| formula | system | method | remark | sphere-projected s population difference for the same atom (defective minus defect-free) |
|---|---|---|---|---|
| amorphous In-Ga-Zn-O (In:Ga:Zn = 1:1:2) | In atom (with a share of the trapped electrons; neighbours O at 2.16, 2.18, 2.19 and 2.38 Å; nearest metal In at 2.86 Å; 2.07 Å from the defect) at an O vacancy with one H 3.1 Å away (charge -1; as H on metal; the missing O was bonded to 1 In, 1 Ga and 2 Zn; the metals nearest to the vacant site are In at 1.7 Å, In at 2.1 Å, Zn at 2.2 Å, Ga at 2.7 Å and Zn at 3.2 Å) | r2SCAN | a learned potential made the glass; metals trap two of the electrons, and in HSE06 such forms are almost never as stable as charge +1; includes a lasting rearrangement of the glass | 0.10 |
| amorphous In-Ga-Zn-O (In:Ga:Zn = 3:1:2) | Ga atom (with a share of the trapped electrons; neighbours O at 1.87, 1.97 and 2.01 Å; nearest metal Zn at 2.47 Å; 4.79 Å from the defect) at interstitial H (charge -1; as a hydroxyl; nearest metals Ga at 2.3 Å, Zn at 2.6 Å, In at 2.7 Å, Ga at 2.8 Å and In at 2.8 Å) | r2SCAN | a learned potential made the glass; it may ionize in a larger cell; metals trap two of the electrons, and in HSE06 such forms are almost never as stable as charge +1 | 0.16 |
| amorphous In-Ga-Zn oxide (In:Ga:Zn = 1:3:2) | Ga atom (with a share of the trapped electrons; neighbours O at 1.84, 1.95 and 2.05 Å; nearest metal Zn at 2.45 Å; 1.38 Å from the defect) at an O vacancy (charge 0; the missing O was bonded to 1 Ga and 3 Zn; nearest metals Zn at 1.2 Å, Ga at 1.4 Å, Zn at 3.0 Å, Zn at 3.2 Å and Ga at 3.2 Å) | r2SCAN | a learned potential made the glass; includes a lasting rearrangement of the glass | 0.14 |
| amorphous In-Ga-Zn-O (In:Ga:Zn = 1:2:1) | Ga atom (with a share of the trapped electrons; neighbours O at 1.89, 1.95 and 1.96 Å; nearest metal Ga at 2.49 Å; 2.61 Å from the defect) at interstitial H (charge -1; as a hydroxyl; nearest metals Zn at 2.3 Å, Ga at 2.6 Å, In at 2.7 Å, In at 2.7 Å and In at 2.8 Å) | r2SCAN | a learned potential made the glass; metals trap two of the electrons, and in HSE06 such forms are almost never as stable as charge +1; includes a lasting rearrangement of the glass | 0.13 |
| amorphous-phase Ga2O3 | Ga atom (with a share of the trapped electrons; neighbours O at 1.85, 1.89 and 1.97 Å; nearest metal Ga at 2.44 Å; 5.19 Å from the defect) at interstitial H (charge -1; as a hydroxyl; nearest metals Ga at 2.4 Å, Ga at 2.5 Å, Ga at 2.6 Å, Ga at 2.6 Å and Ga at 2.9 Å) | r2SCAN | a learned potential made the glass; metals trap two of the electrons; includes a lasting rearrangement of the glass | 0.10 |
| amorphous In-Zn-O with In:Zn = 2:1 | In atom (with a share of the trapped electrons; neighbours O at 2.15, 2.17, 2.35 and 2.47 Å; nearest metal Zn at 2.82 Å; 6.72 Å from the defect) at interstitial H (charge -1; as a hydroxyl; nearest metals Zn at 2.5 Å, In at 2.5 Å, Zn at 2.5 Å, In at 2.9 Å and Zn at 3.1 Å) | r2SCAN | a learned potential made the glass; it may ionize in a larger cell; metals trap two of the electrons, and in HSE06 such forms are almost never as stable as charge +1 | 0.19 |
| amorphous In-Ga-Zn-O (In:Ga:Zn = 2:1:3) | In atom (with a share of the trapped electrons; neighbours O at 2.20, 2.22, 2.23 and 2.48 Å; nearest metal Ga at 2.67 Å; 2.86 Å from the defect) at interstitial H (charge -1; as a hydroxyl; nearest metals In at 2.5 Å, In at 2.5 Å, Zn at 2.9 Å, In at 2.9 Å and Zn at 3.0 Å) | r2SCAN | a learned potential made the glass; metals trap two of the electrons, and in HSE06 such forms are almost never as stable as charge +1; includes a lasting rearrangement of the glass | 0.10 |
| amorphous In-Ga-Zn-O (In:Ga:Zn = 1:4:1) | Ga atom (with a share of the trapped electrons; neighbours O at 1.84, 1.92 and 2.01 Å; nearest metal In at 2.61 Å; 2.63 Å from the defect) at interstitial H (charge -1; as a hydroxyl; nearest metals Ga at 2.5 Å, Ga at 2.6 Å, In at 2.8 Å, Ga at 2.8 Å and Ga at 3.6 Å) | r2SCAN | a learned potential made the glass; metals trap two of the electrons, and in HSE06 such forms are almost never as stable as charge +1 | 0.15 |
| amorphous In-Zn-O with In:Zn = 1:2 | In atom (with a share of the trapped electrons; neighbours O at 2.15, 2.21, 2.28, 2.31 and 2.34 Å; nearest metal Zn at 2.74 Å; 1.95 Å from the defect) at an O vacancy (charge 0; the missing O was bonded to 3 In and 2 Zn; nearest metals Zn at 1.6 Å, In at 1.9 Å, In at 2.4 Å, Zn at 2.4 Å and In at 2.7 Å) | r2SCAN | a learned potential made the glass; includes a lasting rearrangement of the glass | 0.10 |
| amorphous In-Ga oxide (In:Ga = 1:1) | In atom (with a share of the trapped electrons; neighbours O at 2.02, 2.09 and 2.23 Å; nearest metal Ga at 2.69 Å; 1.57 Å from the defect) at an O vacancy holding one H (charge -1; as H on metal; the missing O was bonded to 3 In and 1 Ga; nearest metals In at 1.6 Å, Ga at 1.7 Å, In at 2.4 Å, In at 2.4 Å and Ga at 3.6 Å) | r2SCAN | a learned potential made the glass; metals trap two of the electrons, and in HSE06 such forms are almost never as stable as charge +1 | 0.12 |
| amorphous In-Ga-Zn oxide (In:Ga:Zn = 2:1:2) | In atom (with a share of the trapped electrons; neighbours O at 2.16, 2.25, 2.28 and 2.31 Å; nearest metal Zn at 3.08 Å; 3.91 Å from the defect) at interstitial H (charge -1; as a hydroxyl; nearest metals In at 2.6 Å, In at 2.7 Å, Ga at 2.7 Å, In at 2.8 Å and In at 3.0 Å) | r2SCAN | a learned potential made the glass; it may ionize in a larger cell; metals trap two of the electrons, and in HSE06 such forms are almost never as stable as charge +1; includes a lasting rearrangement of the glass | 0.22 |
| amorphous In-Ga-Zn-O (In:Ga:Zn = 1:1:4) | Ga atom (with a share of the trapped electrons; neighbours O at 1.86, 1.88 and 1.96 Å; nearest metal Zn at 2.46 Å; 1.83 Å from the defect) at an O vacancy holding one H (charge -1; as H on metal; the missing O was bonded to 1 Ga and 2 Zn; nearest metals Zn at 1.4 Å, Ga at 1.8 Å, Zn at 2.0 Å, Zn at 3.4 Å and In at 3.6 Å) | r2SCAN | a learned potential made the glass; it may ionize in a larger cell; metals trap two of the electrons, and in HSE06 such forms are almost never as stable as charge +1 | 0.14 |